{"formula": "bare Ru(0001) slab", "case": "HfI4 adsorbed on a full inhibitor layer of ethanol (bound by EtOH → C2H5O* + ½ H2; 5.7 per nm²), 1.57 nm² supercell, gas pressure 10 Pa", "xc": "transition-state theory on optB88-vdW//r2SCAN+rVV10", "remark": "not checked against measurements; it binds more strongly between the inhibitors; rates may be too high at low temperature; with estimated vibrations", "log10 θeq of the intact molecule at 250 °C, neglecting reactions": -8.1}
{"formula": "bare W(110)", "case": "tetrakis(tert-butoxo)hafnium adsorbed on a full inhibitor layer of acetylacetone (enol) (bound by Hacac → C5H7O2* + ½ H2; 2.7 per nm²), less one molecule per cell,, 1.48 nm² cell, gas at 10 Pa", "xc": "transition-state theory on optB88-vdW//r2SCAN+rVV10", "remark": "not checked against measurements; its electronic state is in doubt; with estimated vibrations", "log10 θeq of the intact molecule at 250 °C, neglecting reactions": -5.3}
{"formula": "OH-terminated amorphous HfO₂ (6.7 OH nm⁻²)", "case": "HfCl4 adsorbed on a full inhibitor layer of ethanol (bound by EtOH + OH* → C2H5O* + H2O; 5.9 per nm²), 1.19 nm² supercell, gas pressure 10 Pa", "xc": "transition-state theory on r2SCAN+rVV10", "remark": "not checked against measurements; one patch of a glass that a learned potential made; with estimated vibrations", "log10 θeq of the intact molecule at 250 °C, neglecting reactions": -8.2}
{"formula": "amorphous Si₃N₄ with 4.3 NH₂ and 4.3 NH per 100 Å² of surface", "case": "HfI4 adsorbed on a full inhibitor layer of butanal (bound by butanal → C4H8O*; 0.9 per nm²), 1.16 nm² supercell, gas pressure 10 Pa", "xc": "transition-state theory on r2SCAN+rVV10", "remark": "not checked against measurements; one patch of a glass that a learned potential made; the slab has a lower form; with estimated vibrations", "log10 θeq of the intact molecule at 250 °C, neglecting reactions": 0.0}
{"formula": "clean TiN(100)", "case": "bis(cyclopentadienyl)ruthenium adsorbed on a full inhibitor layer of acetic acid (bound by AcOH → C2H3O2* + ½ H2; 5.6 per nm²), 1.78 nm² supercell, gas pressure 10 Pa", "xc": "transition-state theory on rev-vdW-DF2//r2SCAN+rVV10", "remark": "not checked against measurements; with estimated vibrations", "log10 θeq of the intact molecule at 250 °C, neglecting reactions": -9.3}
{"formula": "OH-terminated amorphous SiO₂ (4.1 OH nm⁻²)", "case": "Si2Cl6 adsorbed on a full inhibitor layer of (dimethylamino)trimethylsilane (bound by SiMe3(NMe2) + H* → SiC3H9* + C2H7N; 2.8 per nm²), less one molecule per cell,, 1.45 nm² supercell, gas pressure 10 Pa", "xc": "transition-state theory on HSE06-D3(BJ)//r2SCAN+rVV10", "remark": "not checked against measurements; one patch of a glass that a learned potential made; the slab has a lower form; with estimated vibrations", "log10 θeq of the intact molecule at 400 °C, neglecting reactions": -8.7}
{"formula": "OH-terminated amorphous Al₂O₃ (7.2 OH nm⁻²)", "case": "H2 adsorbed on a full inhibitor layer of 1,2,4-triazole (bound by triazole + OH* → C2H2N3* + H2O; 2.7 per nm²), 1.11 nm² supercell, gas pressure 10 Pa", "xc": "transition-state theory on optB88-vdW//r2SCAN+rVV10", "remark": "r2SCAN+rVV10 missed its lab check on layers' densities and losses; one patch of a glass that a learned potential made; the slab has a lower form", "log10 θeq of the intact molecule at 250 °C, neglecting reactions": -9.2}
{"formula": "bare Mo(110) slab", "case": "tricarbonyl(1,3-cyclohexadiene)ruthenium adsorbed, 1.12 nm² supercell, gas pressure 10 Pa", "xc": "transition-state theory on optB88-vdW//r2SCAN+rVV10", "remark": "not checked against measurements", "log10 θeq of the intact molecule at 250 °C, neglecting reactions": 0.0}
{"formula": "bare Cu(111) slab", "case": "tetrakis(dimethylamido)zirconium adsorbed on a full inhibitor layer of butanethiol (bound by BuSH → C4H9S* + ½ H2; 6.1 per nm²), 1.48 nm² supercell, gas pressure 10 Pa", "xc": "transition-state theory on r2SCAN+rVV10", "remark": "not checked against measurements; with estimated vibrations", "log10 θeq of the intact molecule at 250 °C, neglecting reactions": -11.5}